First-principles data

Crystal, Case, Theory, Remark, ⁶⁷Zn NQCC (C_Q) [MHz], Electric-field-gradient (EFG) asymmetry η
a-InGaZnO4 obtained at a quenching rate of 270 K ps⁻¹, "Zn atom (bonded to 4 O; 2.52 Å from the defect) at interstitial H (charge -1; as H on metal; nearest metals Ga at 1.6 Å, Zn at 2.5 Å, Zn at 2.8 Å, Ga at 3.1 Å and Ga at 3.2 Å)", r2SCAN, such values missed their lab check; a learned potential made the glass; usually not the lowest form at this charge, 26.7, 0.12